First-principles data

Task: estimate the PBE result for a neutral Li interstitial in tetragonal SrTiO3 [I4/mcm] (40-atom cell, from the pure elements) (remark: doubtful: it includes the strain energy of another functional's geometry).
Answer: ΔEf 1.19 eV